Simulation summary

| formula | space group | case | observed | theory | remark | result |
|---|---|---|---|---|---|---|
| ordered Ga0.2Al0.8N | I4/m | - | - | HSE06 | - | calculated smallest direct gap 5.328 eV |
| Ga2AgSc8 | C2/m | (110) surface plane, film thickness 8.9 Å | - | LDA | - | average DOS within approximately ±0.2 eV of the Fermi level 1.469 states/eV per atom |
| BiPd2O4 | P-1 | In_Bi, sublattice concentration 1/4 | - | HSE06 | - | ΔE_sub 0.07 eV |
| Pb3Zr2TiO9 | P3m1 | neutral Zr vacancy (site 2 of 2), 30-atom cell, from the pure elements | - | PBEsol | - | formation enthalpy 15.32 eV |
| SnAuPt4 | P21/m | - | - | HSE06 | - | average DOS within approximately ±0.4 eV of the Fermi level 0.399 states/eV per atom |
| RbK4CuO2Se | P4/mmm | Ba substituting for Rb, 1 in 4 | - | PBEsol+U | doubtful: the moment doesn't fit the electron count, so bands are partly filled on this k-mesh | net magnetic moment of the simulation cell (spin only) 0.750 μB; highest spin magnetic moment among all atomic sites 0.039 μB |
| MgH4O2I2 | C2/m | Te_I, sublattice concentration 1/6 | - | BEEF-vdW | - | calculated largest gap near E_F 2.490 eV; calculated energy of the lowest unoccupied state relative to the highest occupied state 0.204 eV |
| BaCa3Pd | I4mm | neutral Pd vacancy, 25-atom cell, from the pure elements | - | PBEsol | - | formation enthalpy 1.46 eV |
| Pt3TeSe4S | Cm | - | - | r²SCAN+D3(BJ) | - | average DOS within approximately ±0.4 eV of the Fermi level 0.203 states/eV per atom; excess enthalpy over a mechanical mixture of Cm Pt3TeS5 and Cm Pt3TeSe5 3.017 meV atom⁻¹ |
| SnBa2Te3 | C2/c | (001) surface plane, film thickness 9.0 Å | - | WC | - | IP 3.72 eV |
| zinc-blende GaN | F-43m | - | band gap = 3.23 eV (β, 300 K, direct) | DD-RSH-CAM | - | calculated band gap 3.45 eV |
| Mg2Pd4AuBi | R-3m | (11-20) surface, 4.5 Å film | - | PBEsol | - | surface formation energy 1.04 J/m2 |
| CoNbSi | Pnma | - | - | HSE06 | - | average DOS within approximately ±0.4 eV of the Fermi level 0.237 states/eV per atom |
| AuIrSr4 | P4/mmm | (101) surface plane, film thickness 16.9 Å | - | r2SCAN | - | WF 2.60 eV |
| TiHf2S2Se4 | - | 2D sheet | - | MS-B86bl | - | IP 5.62 eV |
| InAuMg | P-62m | neutral V_In, pure-element reservoirs, 27-atom supercell | - | PBEsol | - | formation enthalpy 1.00 eV |